Simulation summary

optB86b-vdW on r2SCAN geometries run on ScAl (Pm-3m), Ga migration by the vacancy mechanism, on Al's site, paired with a vacancy of Al, rich limits set by the pure elements or spontaneous vacancies, ignoring other compounds (remark: the same calculation in r2SCAN missed its lab check; the whole cell distorts, so it may depend on the cell's size; an upper bound; diffusion in real samples may be far faster) finished: Q with thermal equilibrium vacancies (Sc-rich limit) = 2.91 eV, Q with thermal equilibrium vacancies (Al-rich limit) = 3.86 eV
r2SCAN run on OsAl (Pm-3m), lanthanum diffusion via vacancies, on Al's site, paired with a vacancy of Al, rich limits set by the pure elements or spontaneous vacancies, ignoring other compounds (remark: this method missed its lab check; an upper bound; diffusion in real samples may be far faster) finished: Q with thermal equilibrium vacancies (Os-rich limit) = 5.84 eV, Q with thermal equilibrium vacancies (Al-rich limit) = 6.72 eV
RPBE on r2SCAN geometries run on NiSi (Pnma), rhodium diffusion via vacancies, on Ni's site, paired with a vacancy of Ni, axes b < a < c, rich limits set by the pure elements or spontaneous vacancies, ignoring other compounds (remark: the same calculation in r2SCAN missed its lab check; diffusion in real samples may be far faster) finished: Q with thermal equilibrium vacancies (Ni-rich limit) = 4.19 eV, Q with thermal equilibrium vacancies (Si-rich limit) = 3.27 eV
r2SCAN run on VN (P-6m2), chromium diffusion via vacancies, on V's site, paired with a vacancy of V, rich limits set by the pure elements or spontaneous vacancies, ignoring other compounds (remark: this method missed its lab check; diffusion in real samples may be far faster) finished: Q with thermal equilibrium vacancies (V-rich limit) = 7.12 eV, Q with thermal equilibrium vacancies (N-rich limit) = 4.41 eV
optB86b-vdW on r2SCAN geometries run on Al3Sc (Pm-3m), Y migration by the vacancy mechanism, starting from Y on Al's site and a vacancy of Al, whose lowest pair has Y moved to Sc's site, rich limits set by the pure elements or spontaneous vacancies, ignoring other compounds (remark: the same calculation in r2SCAN missed its lab check; diffusion in real samples may be far faster) finished: Q with thermal equilibrium vacancies (Al-rich limit) = 2.28 eV, Q with thermal equilibrium vacancies (Sc-rich limit) = 1.64 eV
PBEsol on r2SCAN geometries run on TaN (P-6m2), lanthanum diffusion via vacancies, on Ta's site, paired with a vacancy of Ta, rich limits set by the pure elements or spontaneous vacancies, ignoring other compounds (remark: the same calculation in r2SCAN missed its lab check; may not be converged with the cell's size; a structure wasn't relaxed in its final electronic state; diffusion in real samples may be far faster) finished: Q with thermal equilibrium vacancies (Ta-rich limit) = 6.12 eV, Q with thermal equilibrium vacancies (N-rich limit) = 3.45 eV
RPBE on r2SCAN geometries run on Ti3SiC2 (P63/mmc), molybdenum diffusion via vacancies, on Si's site, paired with a vacancy of Si (remark: the same calculation in r2SCAN missed its lab check; diffusion in real samples may be far faster) finished: activation energy for diffusion including the vacancy formation energy relative to bulk silicon = 2.91 eV
r2SCAN run on TiAl3 (I4/mmm), tungsten diffusion via vacancies, starting from W on Al's site and a vacancy of Al, whose lowest pair has W moved to Ti's site, rich limits set by the pure elements or spontaneous vacancies, ignoring other compounds (remark: this method missed its lab check; a lower, disordered structure isn't counted; an upper bound; diffusion in real samples may be far faster) finished: Q with thermal equilibrium vacancies (Ti-rich limit) = 2.98 eV, Q with thermal equilibrium vacancies (Al-rich limit) = 3.56 eV
r2SCAN run on Ag (Fm-3m), Hf migration by the vacancy mechanism, on Ag's site, paired with a vacancy of Ag (remark: this method missed its lab check on differences between solutes) finished: Q with thermal equilibrium vacancies = 1.75 eV, Q at fixed vacancy concentration = 0.91 eV
optB86b-vdW on r2SCAN geometries run on IrSi (Pnma), Ag migration by the vacancy mechanism, on Ir's site, paired with a vacancy of Ir, axes b < a < c, rich limits set by the pure elements or spontaneous vacancies, ignoring other compounds (remark: the same calculation in r2SCAN missed its lab check; an upper bound; diffusion in real samples may be far faster) finished: Q with thermal equilibrium vacancies (Ir-rich limit) = 4.54 eV, Q with thermal equilibrium vacancies (Si-rich limit) = 3.25 eV
PBEsol on r2SCAN geometries run on Mo3Si (Pm-3n), yttrium diffusion via vacancies, on Mo's site, paired with a vacancy of Mo, rich limits set by the pure elements or spontaneous vacancies, ignoring other compounds (remark: the same calculation in r2SCAN missed its lab check; diffusion in real samples may be far faster) finished: Q with thermal equilibrium vacancies (Mo-rich limit) = 5.06 eV, Q with thermal equilibrium vacancies (Si-rich limit) = 4.57 eV
optB86b-vdW on r2SCAN geometries run on ZrC (Fm-3m), zirconium vacancy (Vac_Zr) diffusion, self-diffusion, rich limits set by the pure elements or spontaneous vacancies, ignoring other compounds (remark: the same calculation in r2SCAN missed its lab check; a lower resting form isn't counted; diffusion in real samples may be far faster) finished: Q with thermal equilibrium vacancies (Zr-rich limit) = 12.15 eV, Q with thermal equilibrium vacancies (C-rich limit) = 10.96 eV
optB86b-vdW on r2SCAN geometries run on RhAl (Pm-3m), rhenium diffusion via vacancies, on Rh's site, paired with a vacancy of Rh, rich limits set by the pure elements or spontaneous vacancies, ignoring other compounds (remark: the same calculation in r2SCAN missed its lab check; diffusion in real samples may be far faster) finished: Q with thermal equilibrium vacancies (Rh-rich limit) = 6.09 eV, Q with thermal equilibrium vacancies (Al-rich limit) = 4.36 eV
RPBE on r2SCAN geometries run on RhSi (Pnma), zinc diffusion via vacancies, on Si's site, paired with a vacancy of Si, axes b < a < c, rich limits set by the pure elements or spontaneous vacancies, ignoring other compounds (remark: the same calculation in r2SCAN missed its lab check; diffusion in real samples may be far faster) finished: Q with thermal equilibrium vacancies (Rh-rich limit) = 1.80 eV, Q with thermal equilibrium vacancies (Si-rich limit) = 3.38 eV
RPBE on r2SCAN geometries run on Cu (Fm-3m), bismuth diffusion via vacancies, on Cu's site, paired with a vacancy of Cu (remark: the same calculation in r2SCAN missed its lab check on differences between solutes) finished: Q with thermal equilibrium vacancies = 1.21 eV, Q at fixed vacancy concentration = 0.24 eV
r2SCAN run on IrO2 (P42/mnm), indium diffusion via vacancies, on Ir's site, paired with a vacancy of Ir, rich limits set by the pure elements or spontaneous vacancies, ignoring other compounds (remark: this method missed its lab check; diffusion in real samples may be far faster) finished: Q with thermal equilibrium vacancies (Ir-rich limit) = 8.68 eV, Q with thermal equilibrium vacancies (O-rich limit) = 5.83 eV
RPBE on r2SCAN geometries run on W (Im-3m), cadmium diffusion via vacancies, on W's site, paired with a vacancy of W (remark: the same calculation in r2SCAN missed its lab check on differences between solutes) finished: Q with thermal equilibrium vacancies = 4.45 eV, Q at fixed vacancy concentration = 1.21 eV
optB86b-vdW on r2SCAN geometries run on HfB2 (P6/mmm), La migration by the vacancy mechanism, on Hf's site, paired with a vacancy of Hf, rich limits set by the pure elements or spontaneous vacancies, ignoring other compounds (remark: the same calculation in r2SCAN missed its lab check; may not be converged with the cell's size; diffusion in real samples may be far faster) finished: Q with thermal equilibrium vacancies (Hf-rich limit) = 10.99 eV, Q with thermal equilibrium vacancies (B-rich limit) = 7.87 eV
r2SCAN run on Ti2AlC (P63/mmc), Li migration by the vacancy mechanism, on Al's site, paired with a vacancy of Al (remark: this method missed its lab check; a structure wasn't relaxed in its final electronic state; diffusion in real samples may be far faster) finished: activation energy for diffusion including the vacancy formation energy relative to bulk aluminum = 3.85 eV
r2SCAN run on Mo3Al (Pm-3n), germanium diffusion via vacancies, starting from Ge on Mo's site and a vacancy of Mo, whose lowest pair has Ge moved to Al's site, rich limits set by the pure elements or spontaneous vacancies, ignoring other compounds (remark: this method missed its lab check; an upper bound; diffusion in real samples may be far faster) finished: Q with thermal equilibrium vacancies (Mo-rich limit) = 5.03 eV, Q with thermal equilibrium vacancies (Al-rich limit) = 4.69 eV
r2SCAN run on Re (P63/mmc), lanthanum diffusion via vacancies, on Re's site, paired with a vacancy of Re (remark: this method missed its lab check on differences between solutes; may not be converged with the cell's size) finished: Q with thermal equilibrium vacancies = 3.86 eV, Q at fixed vacancy concentration = 0.61 eV
optB86b-vdW on r2SCAN geometries run on MoC (P-6m2), osmium diffusion via vacancies, on C's site, paired with a vacancy of C, rich limits set by the pure elements or spontaneous vacancies, ignoring other compounds (remark: the same calculation in r2SCAN missed its lab check; diffusion in real samples may be far faster) finished: Q with thermal equilibrium vacancies (Mo-rich limit) = 3.44 eV, Q with thermal equilibrium vacancies (C-rich limit) = 3.89 eV
optB86b-vdW on r2SCAN geometries run on TiSi2 (Cmcm), rhenium diffusion via vacancies, on Ti's site, paired with a vacancy of Ti, axes a < c < b, rich limits set by the pure elements or spontaneous vacancies, ignoring other compounds (remark: the same calculation in r2SCAN missed its lab check; an upper bound; diffusion in real samples may be far faster) finished: Q with thermal equilibrium vacancies (Ti-rich limit) = 7.12 eV, Q with thermal equilibrium vacancies (Si-rich limit) = 5.43 eV
RPBE on r2SCAN geometries run on MoSi2 (I4/mmm), Ga migration by the vacancy mechanism, on Si's site, paired with a vacancy of Si, rich limits set by the pure elements or spontaneous vacancies, ignoring other compounds (remark: the same calculation in r2SCAN missed its lab check; may not be converged with the cell's size; diffusion in real samples may be far faster) finished: Q with thermal equilibrium vacancies (Mo-rich limit) = 2.14 eV, Q with thermal equilibrium vacancies (Si-rich limit) = 2.83 eV
RPBE on r2SCAN geometries run on WC (P-6m2), scandium diffusion via vacancies, on W's site, paired with a vacancy of W, rich limits set by the pure elements or spontaneous vacancies, ignoring other compounds (remark: the same calculation in r2SCAN missed its lab check; may not be converged with the cell's size; diffusion in real samples may be far faster) finished: Q with thermal equilibrium vacancies (W-rich limit) = 9.12 eV, Q with thermal equilibrium vacancies (C-rich limit) = 8.71 eV
r2SCAN run on TiB2 (P6/mmm), iron diffusion via vacancies, on Ti's site, paired with a vacancy of Ti, rich limits set by the pure elements or spontaneous vacancies, ignoring other compounds (remark: this method missed its lab check; may not be converged with the cell's size; diffusion in real samples may be far faster) finished: Q with thermal equilibrium vacancies (Ti-rich limit) = 10.40 eV, Q with thermal equilibrium vacancies (B-rich limit) = 7.04 eV
PBEsol on r2SCAN geometries run on Ta2AlC (P63/mmc), calcium diffusion via vacancies, starting from Ca on Al's site and a vacancy of Al, whose lowest pair has Ca moved to Ta's site (remark: the same calculation in r2SCAN missed its lab check; an upper bound; diffusion in real samples may be far faster) finished: activation energy for diffusion including the vacancy formation energy relative to bulk aluminum = 3.82 eV
optB86b-vdW on r2SCAN geometries run on CoSi2 (Fm-3m), hafnium diffusion via vacancies, starting from Hf on Co's site and a vacancy of Co, whose lowest pair has Hf moved to Si's site, rich limits set by the pure elements or spontaneous vacancies, ignoring other compounds (remark: the same calculation in r2SCAN missed its lab check; a structure wasn't relaxed in its final electronic state; an upper bound; diffusion in real samples may be far faster) finished: Q with thermal equilibrium vacancies (Co-rich limit) = 3.69 eV, Q with thermal equilibrium vacancies (Si-rich limit) = 2.35 eV
r2SCAN run on RuAl (Pm-3m), iridium diffusion via vacancies, on Ru's site, paired with a vacancy of Ru, rich limits set by the pure elements or spontaneous vacancies, ignoring other compounds (remark: this method missed its lab check; diffusion in real samples may be far faster) finished: Q with thermal equilibrium vacancies (Ru-rich limit) = 4.26 eV, Q with thermal equilibrium vacancies (Al-rich limit) = 2.84 eV
r2SCAN run on Ni2Al3 (P-3m1), Ru migration by the vacancy mechanism, on Al's site, paired with a vacancy of Al, rich limits set by the pure elements or spontaneous vacancies, ignoring other compounds (remark: this method missed its lab check; diffusion in real samples may be far faster) finished: Q with thermal equilibrium vacancies (Ni-rich limit) = 3.14 eV, Q with thermal equilibrium vacancies (Al-rich limit) = 4.21 eV
PBEsol on r2SCAN geometries run on Hf (P63/mmc), scandium diffusion via vacancies, on Hf's site, paired with a vacancy of Hf (remark: the same calculation in r2SCAN missed its lab check on differences between solutes) finished: Q with thermal equilibrium vacancies = 3.30 eV, Q at fixed vacancy concentration = 0.94 eV
RPBE on r2SCAN geometries run on HfC (Fm-3m), zinc diffusion via vacancies, on Hf's site, paired with a vacancy of Hf, rich limits set by the pure elements or spontaneous vacancies, ignoring other compounds (remark: the same calculation in r2SCAN missed its lab check; diffusion in real samples may be far faster) finished: Q with thermal equilibrium vacancies (Hf-rich limit) = 10.12 eV, Q with thermal equilibrium vacancies (C-rich limit) = 9.00 eV